DFT results

| crystal | system | theory | remark | G_ads (harmonic), 10 Pa, 200 °C [eV] | G_ads (harmonic), 10 Pa, 300 °C [eV] | G_ads (harmonic), 10 Pa, 400 °C [eV] |
|---|---|---|---|---|---|---|
| Al(CH3CH(CH2)CH3)Cl2 adsorbed on Al/Sc-terminated Al3Sc(111) | - | rev-vdW-DF2 | this method missed its lab check on binding energies | -0.54 | -0.27 | 0.01 |
| Cu(Me-amd) adsorbed on Cu(111) | Me-amd: N,N'-dimethylacetamidinate | r²SCAN+rVV10//rev-vdW-DF2 | the same calculation in rev-vdW-DF2 missed its lab check on binding energies | -2.03 | -1.72 | -1.41 |
| SiCl3OC(CH3)(CHC(CH3)(O)) adsorbed on Si-terminated NiSi2(111) | - | rev-vdW-DF2 | this method missed its lab check on binding energies; a lower, chelated state may have been missed | -0.13 | 0.18 | 0.48 |
| AlBr2I adsorbed on the Al-terminated (110) surface of γ-TiAl | - | optB88-vdW//rev-vdW-DF2 | the same calculation in rev-vdW-DF2 missed its lab check on binding energies | -0.80 | -0.53 | -0.27 |